Within r2SCAN+rVV10, Ni(111) on MoO3(100) (molybdite structure) (remark: this method failed a lab check: a work of adhesion's change between two substrates) is found to have a work of separation of 0.99 J/m², an adhesion energy W$_{ad}$ (capped at twice the metal's surface energy) of 0.99 J/m² and a contact angle θ of 127 degrees.
GaSb(110) on top of Sc$_2$Se$_3$(001) was studied in r2SCAN+rVV10, where its work of separation equals 0.30 J/m², its shortest distance across the interface equals 2.58 Å and its interfacial dipole energy equals 0.19 eV.